{"compound": "self-trapped holes (a peroxide at charge +2) in amorphous In-Ga oxide (In:Ga = 3:1)", "system": "on atoms within a few Å of an O site at the top of the valence band, originally bonded to In at 2.02 Å, In at 2.05 Å, In at 2.10 Å", "method": "HISS", "remark": "a learned potential made the glass; not checked against measurements, and a related check on crystals missed; a single hole may be bound too weakly; one site in one model", "effective correlation energy U [eV]": -1.08}
{"compound": "low-density amorphous InGaZnO₄ (mass density 5.53 g/cm³) containing an O_i defect", "system": "site with a peroxo group for q = 0, binding Ga (1.91 Å) and Zn (2.02 Å) through one O, Zn (1.90 Å) and In (2.20 Å) through the other", "method": "HISS", "remark": "a learned potential made the glass; not checked against measurements, and a related check on crystals missed; a single hole may be bound too weakly; one site in one model; includes a lasting rearrangement of the glass; a lower form of another sort isn't counted", "effective correlation energy U [eV]": -1.00}